Simulation summary

Nb3RuIr2 in Cmmm was studied in r²SCAN, where its N(EF) with SOC equals 0.87 per eV per atom and its E_coh with spin-orbit coupling equals 6.77 eV per atom.
ZrFePt2 in P4/mmm was studied in r²SCAN, where its principal component of the electric field gradient at the zirconium site equals -1.93 ×10²¹ V/m², its ηQ(Zr) equals 0.00, its Zr quadrupolar coupling constant CQ (absolute value) equals 8.23 MHz, its highest nuclear quadrupole resonance frequency of zirconium equals 2.47 MHz, its principal component of the electric field gradient at the iron site equals 5.98 ×10²¹ V/m² and its ηQ(Fe) equals 0.00.
Within r2SCAN+rVV10, C15H12Cl2N2O2 in P-1 is found to have an average Bader charge of C of 0.22 e, an average Bader charge of H of 0.11 e, an average Bader charge of O of -1.20 e, an average Bader charge of N of -0.81 e and an average Bader charge of Cl of -0.25 e.
ZrMnSi in Pnma was studied in r²SCAN, where its bulk elastic modulus equals 128 GPa.